DFT results

DD-PBE0 on HSE06 geometries gives the Zr<sub>Hf</sub>–Y<sub>Hf</sub> pair in m-HfO<sub>2</sub> (+1 charge state, S = 1, near-C1 symmetry) a net spin on all the Hf atoms of -0.06 electrons, a net spin on all the O atoms of 2.06 electrons, a net spin on all the Y atoms of -0.01 electrons and a net spin on all the Zr atoms of 0.00 electrons.